Simulation summary

diamond cubic silicon, O_i–Te_Si, spin magnetic moments of 1 and 0 μB in charge states +1 and 0, respectively; DFT (r2SCAN) (remark: depends on the cell's size; such energies were too low in their lab check); vertical PL energy, conduction band electron captured by the defect at q = +1: 0.07 eV; vertical photoionization energy for electron emission from charge state 0: 0.09 eV; vertical emission energy for radiative capture of a hole by the defect in charge state 0: 0.68 eV; vertical photoionisation energy for hole release from charge state +1: 0.70 eV
reactant adduct in the vapor-phase protolysis step Nb(CH3O)5 + HCOOH → Nb(CH3O)4(HCOO) + CH3OH, spin singlet; ωB97X-D3(BJ); r(H–O) for the bond made in the reaction: 1.63 Å; bond order (Mayer) of the H–O bond formed on going from reactants to products: 0.10
OH-terminated amorphous InGaZnO4 (6.9 OH nm⁻²), loss peak (mostly the O-H stretch of OH bonded to Ga and In; the lower in wavenumber of 2 such) in the infrared difference spectrum (after less before, reacting groups only, field normal to the surface, 20 cm-1 line width) of the step O-H* + AlMe3 → O-AlMe2* + CH4, slab model with a cell area of 1.2 nm²; r2SCAN+rVV10 (remark: such values missed their lab check in r2SCAN+rVV10; one small patch, and a learned potential made the glass; the product may have lower forms); ω_harm: 3773 cm⁻¹
amorphous indium zinc oxide with an atomic In:Zn ratio of 5:1, O atom (bonded to 3 In; 3.68 Å from the defect) at interstitial H (charge -1; as H on metal; nearest metals In at 1.9 Å, In at 1.9 Å, In at 2.3 Å, In at 3.0 Å and Zn at 3.6 Å); HSE06 on r2SCAN geometries (remark: such values missed their lab check; a learned potential made the glass; usually not the lowest form at this charge); ¹⁷O quadrupolar coupling constant C_Q: 6.35 MHz
silicon carbide (F-43m), Si-site W at the 90° C-core Shockley partial, Burgers vector 1/6⟨112⟩, line along ⟨110⟩, glide plane (111), core structure: glide set, with the double-period reconstruction, one defect per 12.3 Å of line; DFT (r2SCAN); nearest-neighbor distance of W at the dislocation core, charge state 0: 1.83 Å; Loewdin partial charge of the tungsten atom at the dislocation core, for overall defect charge 0: 1.16 e; distance of the lowest-energy site from the dislocation core centre, charge state 0: 0.6 Å; excess Voronoi volume of its most stable site in the clean dislocation core, for charge state 0: 5.1 %
diffusion of the pair of substitutional Cl and a vacancy on Al sites along the Σ5 (210)[001] symmetric tilt grain boundary in L12 Al3Sc; RPBE (remark: not checked against measurements); energy change on moving the defect from bulk Al3Sc to the boundary (negative if energetically favourable): -2.07 eV
adsorbate-free β-Si3N4(0001), C atom (bonded to 3 F and C; one of 2 alike) of intact adsorbed hexafluoroacetylacetone (enol), coverage = 0.67/nm2; HSE06 ΔSCF on r2SCAN+rVV10 geometries (remark: its lab check passed, but had no case like this; the surface is metastable, as it has a lower form; at best metastable, as a reacted form is lower); C 1s BE (vs. E_vac of the adsorbate-free surface, one-point calibration to experiment): 297.83 eV
Al_Ti in the TiN(001)/a-ZrO2/TiN(001) stack with 5.2 excess O per nm², site in the electrode's interface layer (interface 1), CN(N) = 5, CN(O) = 1, 8.6×10¹³ cm⁻²; hybrid DFT (HSE06) (remark: one site in one model; a hybrid's energy for a metal is a doubtful reference; not checked against measurements); defect formation energy, Fermi level at that of the electrode, fcc Al and hcp Ti references: 1.58 eV
thermal ALD of CoSi2 on Si-terminated CoSi2(111) from CoCp(CO)2, then SiH2I2, doses: 10 Pa for 2 s then 100 Pa for 10 s, with 5 s purges; a mean-field microkinetic model on optB88-vdW//rev-vdW-DF2 (worse than guessing on published processes) (remark: this model missed its lab check; growth from the precursor alone may be false; the model has no sink for the precursor's carbon, so any that stays limits growth; some by-products' volatility is assumed; no growth of CoSi2, with solid C favoured; that may be false, as this functional puts deposition too far uphill); net Si atom uptake per ALD cycle at 100 °C: 0.0050 atoms/nm²; net Co atom uptake per ALD cycle at 200 °C: 0.0085 atoms/nm²; net Si atom uptake per ALD cycle at 200 °C: 0.017 atoms/nm²
6-layer stack of BN in Ab Bc Ab Ca Bc Ca stacking, bottom-up stacking notation, uppercase anions; rev-vdW-DF2 (remark: not checked against measurements; this method probably binds layers somewhat too strongly); interlayer binding energy per interface: 21.42 meV/Å²
tantalum metal (Im-3m), tantalum interstitial at a 71° mixed dislocation with Burgers vector b = 1/2⟨111⟩, dislocation with b = 1/2⟨111⟩ lying along ⟨111⟩ in the (110) slip plane, defect–image distance 8.5 Å along the line; DFT-PBEsol (remark: the same calculation in r2SCAN missed its lab check; may not be converged with the cell's size); defect–dislocation interaction energy, with attraction counted as positive: 3.98 eV
an O vacancy with added F near the interface of Si4O5N2 on Si(001), 4.7 Å into the amorphous Si4O5N2 from interface 1; DFT (r2SCAN) (remark: one site in one model; its depth differs with its charge; not checked against measurements); passivation reaction energy ΔEr (products minus reactants, F2 molecules as the atom reservoir, EF at mid-gap of Si): -5.10 eV; passivation energy with HF, releasing 1/2 H2 (negative if exothermic, Fermi level at Si midgap): -2.28 eV
tantalum hemicarbide (P-3m1), vacancy-assisted yttrium migration, replacing tantalum, with a tantalum-site vacancy as its partner; DFT (r2SCAN); magnetic moment of Y in the lowest-energy state: 0.11 μB; ground-state relaxation volume: 4.1 Å^3; shortest Y-C distance in the lowest-energy state: 2.38 Å; shortest Y-Ta distance in the lowest-energy state: 2.99 Å
tungsten (Im-3m), ordered substitutional alloy with Pb occupying 1/16 of the W sites, uncharged W15Pb ordered cell, symmetry Pm-3m, pulled along [100] under uniaxial stress; DFT (r2SCAN); interatomic distance for the most elongated W–W neighbor pair under 12.5% tensile strain: 3.756 Å; interatomic distance for the most elongated W–W neighbor pair under 15% tensile strain: 3.857 Å; interatomic distance for the most elongated W–W neighbor pair under 17.5% tensile strain: 3.956 Å; interatomic distance for the most elongated W–W neighbor pair under 18.8% tensile strain: 3.999 Å; interatomic distance for the most elongated W–W neighbor pair under 20% tensile strain: 4.023 Å
oxidation of the Si-Si bond in the silicon cluster model Si(SiH3)(OH)2-SiH3 by H2O2 in aqueous solution, 6 extra explicit H2O, [etchant] = 1 M, multistep oxidation pathway; ωB97M-V/C-PCM//B3LYP-D4 (remark: this method missed its lab check); free energy of the pre-reaction complex with respect to the isolated reactants at 25 °C: 17.8 kJ mol⁻¹; Gibbs free energy of the intermediate (adduct) relative to the separated reactants at 25 °C: 71.1 kJ mol⁻¹; G(TS2) − G(separated reactants) for Si–O bond making, Si–Si and O–O bond breaking and H transfer at 25 °C: 91.5 kJ mol⁻¹; ΔG of the product complex vs. separated reactants (25 °C): -538.2 kJ mol⁻¹
bare Co(0001), Cl atom (bonded to W) of intact adsorbed WCl5, coverage 1.19 per nm²; r2SCAN+rVV10; length of the Cl–W bond: 2.34 Å; perpendicular height above the outermost heavy atom of the adsorbate-free substrate: 4.4 Å
copper dialuminide (I4/mcm), off-center substitutional Cl on the Al site, theta phase, supercell of 96 atoms when defect-free; DFT (r2SCAN) (remark: the lone Cl has another site of nearly the same energy); net Bader charge of chlorine: -1.04 e; nearest Cl–Al separation: 2.39 Å; off-centre shift of chlorine relative to its lattice site: 1.30 Å; CN(Cl): 3; defect relaxation volume: 14.5 Å^3; lowest eigenvalue of the elastic dipole tensor: 6.7 eV
lone Ru adatom at a square-microfaceted A step on Hf(0001); transition-state theory on RPBE with PBEsol's prefactor (remark: the same calculation in r2SCAN+rVV10 missed its lab check on barriers; the slab's magnetism may be an artefact); periphery-diffusion hopping rate per path along the foot of the step at 25 °C: 0.0084 s⁻¹; periphery-diffusion hopping rate per path along the foot of the step at 100 °C: 7.3 s⁻¹; periphery-diffusion hopping rate per path along the foot of the step at 250 °C: 16000 s⁻¹; periphery-diffusion hopping rate per path along the foot of the step at 400 °C: 1.2e+06 s⁻¹
adsorbed atomic H on Al-terminated Ni2Al3(10-11); optB88-vdW//rev-vdW-DF2 (remark: the same calculation in rev-vdW-DF2 missed its lab check); formation energy referenced to gas-phase H2: -0.47 eV
an α-In2Se3-type monolayer of AlInS2Se (S-Al-Se-In-S from the bottom), the polar form is the one with its fourfold metal below, in the reversed form with its fourfold metal above, on the polar form's lattice; r2SCAN+rVV10 (remark: not checked against measurements); Al–S interatomic distance around Al with 6 nearest neighbours: 2.41 Å; Al–Se interatomic distance around Al with 6 nearest neighbours: 2.68 Å; In–S interatomic distance around In with 4 nearest neighbours: 2.49 Å; In–Se interatomic distance around In with 4 nearest neighbours: 2.51 Å
zircon-type hafnium orthosilicate, Y_Hf–La_Hf, charge 0, spin 1, about C1 symmetry, nucleus: Si with 4 O at 1.60 to 1.62 Å, 6.25 Å from the atom with the most spin; hybrid DFT (HSE06) (remark: the defect's images may have set the spin's place); ∫(ρ↑ − ρ↓) dV over the atom's Voronoi cell: -0.019 electrons; spin-up minus spin-down s occupation in the atom's PAW sphere: -0.004 electrons; p-orbital spin population in the atom's PAW sphere: -0.011 electrons; Nd↑ − Nd↓ in the atom's PAW sphere: -0.005 electrons
Ge(111) with top-site H termination (one H per top Ge atom) and 2.4 Br per nm² substituted for H, removal of one surface atom as GeBr(g), in-plane supercell area: 1.25 nm2; r2SCAN+rVV10 (remark: not checked against measurements; an upper bound); E_removal (easiest site found, any ligands from the surface): 5.06 eV
a shorted capacitor of polar (Pca21) HfO2 (001) between NiO2-ended LaNiO3(001) electrodes, 8 cation planes thick, cubic perovskite LaNiO3 strained to fit the film, abrupt single-domain model, polarization counted from cubic fluorite; self-consistent HSE06 on r2SCAN+rVV10 geometries (remark: the same calculation in HSE06 missed its lab check; the electrode is strained by up to 6.6%; an electrode reconstructed; sensitive to spin; a band edge is near the Fermi level in r2SCAN+rVV10, so carriers may spill into the film; a hybrid is unreliable in the metal); electron SBH at the interface on the tail side of the polarization vector: 5.55 eV; electron barrier Φe at the interface with positive bound polarization charge: 5.29 eV; hole Schottky barrier height with polarization pointing away from the interface: 0.57 eV; Schottky barrier for holes ΦBp (P toward the contact): 0.83 eV
Cl substituting for Ti at the coincidence interface of C54 TiSi2(001) with N-terminated wurtzite AlN(000-1), substituting for Ti 1.1 Å from the interface plane, one solute atom per 0.79 nm², matched at 4:9 surface cells, rotated by 0.1°, AlN strained by 2.5% and 1.9%, with a the shortest axis and c the longest; DFT (r2SCAN) (remark: not checked against measurements; an idealized interface, with no sites tried inside the AlN; the solute relaxes over 1 Å off that site); solute segregation energy, referenced to a substitutional site in bulk TiSi2 (negative values favour segregation): -3.04 eV